First-principles data

According to DFT (r2SCAN), a neutral vacancy on the titanium sublattice in tetragonal titanium germanide (Ti3Ge) in I-4 (Wyckoff site 8g, x = 0.18, y = 0.72, z = 0.49, titanium-rich environment) has a formation energy before relaxation of 2.81 eV and a change in total magnetization of 3.2 Bohr magnetons.
According to r2SCAN+U, the (010) facet of orthorhombic barium manganese fluoride (BaMnF4) in Cmc2_1 (top layer F, then F and Ba) has an out-of-plane displacement of outer fluorine atoms (positive away from the slab centre) of -0.10 angstrom.
At the DFT (r2SCAN) level, the (10-10) surface of HfRuP in P-62m (ending in half a plane of Ru over P and, on the other side, ending in half a plane of Ru over HfRuP) shows an avg. surface energy γ_s of 2.19 J/m² and an isotropic part of the mean tensile surface stress of 3.9 N/m.
According to DFT (r2SCAN), hexagonal intermetallic Y3Rh2AgIn3(11-21) in P-62m (top layer half a plane of Ag, then In and, on the other side, top layer half a plane of Ag, then 2 Rh) has an avg. surface energy γ_s of 1.11 J/m² and an isotropic part of the mean tensile surface stress of 1.0 N/m.
According to r2SCAN+rVV10, orthorhombic Rb2Se2Te(010) in Cmc2_1 (top layer Rb, then Rb and 2 Se, from the bulk band edges) has an ionization potential (IP) of 3.22 eV.
According to r2SCAN+rVV10 with HSE06 band edges, an oxygen dopant on a tellurium site in monoclinic aluminum telluride (Al2Te5) in C2/m (most favourable growth environment for this defect, position 4i, (x, y, z) = (0.18, 0, 0.61)) has a defect formation energy E^f for a mid-gap Fermi level of 1.57 eV.
At the DFT (r2SCAN) level, the (14-50) facet of rhombohedral thulium rhenium oxide (Tm6ReO12) in R-3 (top layer 2 O, then Tm6ReO8, from the bulk band edges) (remark: 4f levels left out) shows an ionization potential (IP) of 3.97 eV.
According to r2SCAN+rVV10, the (100) facet of tetragonal magnesium cadmium telluride (Mg3CdTe4) in P-4m2 (top layer MgCdTe2, then Mg2Te2, from the bulk band edges) has an ionization potential (IP) of 6.01 eV.
At the hybrid DFT (HSE06) level, the (110) surface of Mg3ZnO4 in P-43m (ending in MgZnO2 over Mg2O2, from the bulk band edges) shows an ionization potential (IP) of 7.11 eV.
According to r2SCAN with HSE06 band edges, a terbium-on-titanium antisite in tetragonal O5S2Tb2Ti2 in I4/mmm (remark: 4f levels left out) has a trap level E_t − E_v (−/0) of 0.01 eV and a trap depth E_c − E_t (−/0) of 1.89 eV.
According to DFT (r2SCAN), tetragonal intermetallic Mg7Sn(001) in I4/mmm (top layer MgSn, then 2 Mg) has a work function φ of 3.86 eV.
According to DFT (r2SCAN), tetragonal intermetallic CaSc4Pd5(001) in P4/mmm (top layer half a plane of Ca, then Pd) has an E_surf of 0.99 J/m².
At the hybrid DFT (HSE06) level, interstitial O in BaTiO3 in C2221 (remark: further charges may be stable) shows a trap level E_t − E_v (2−/0) of 2.39 eV and a trap depth E_c − E_t (2−/0) of 1.21 eV.
According to DFT (r2SCAN), a neutral La vacancy in orthorhombic LaInO3 in Pnma (La-rich) has a formation energy before relaxation of 15.24 eV and a change in total magnetization of 1 Bohr magnetons.
According to r2SCAN+rVV10 with HSE06 band edges, F on Te's site in Rb2Hg2SnTe4 in C2/m (site 4i at 0.49 0 0.25) has a trap level E_t − E_v (−/+) of 0.13 eV and a trap depth E_c − E_t (−/+) of 0.61 eV.
According to r2SCAN+rVV10 with HSE06 band edges, a copper dopant on a zinc site in hexagonal TeZn in P6_3mc has a number of unpaired spins in charge state 0 of 1 and a number of unpaired spins in charge state -1 of 0.00.